Computed values

[harmonic transition-state theory on optB88-vdW//rev-vdW-DF2] reaction RuCp2* → Ru(cyclo[CCHCHCHCH])(Cp)* + H* on Ru(0001) precovered with 3.8 CO per nm², 1.59 nm² of surface per periodic cell (remark: the same calculation in rev-vdW-DF2 missed its lab check on clean surfaces' barriers; any barrier to entering the layer is left out; may be too fast, as any rise to the separated fragments isn't counted): log10 of the reactive uptake coefficient at 300 °C, excluding site blocking by the layer = 0.0
[harmonic transition-state theory on RPBE//rev-vdW-DF2] reaction AlH3(N(CH3)3)* → AlH2(N(CH3)3)* + H* on Mo(110) precovered with 10.7 F per nm², 1.12 nm² of surface per periodic cell (remark: the layer has a lower arrangement that the search missed; the layer rearranges into a higher form than its reference, and a lower one may exist; may be too fast, as any rise to the separated fragments isn't counted): log10 of the reactive uptake coefficient at 300 °C, excluding site blocking by the layer = 0.0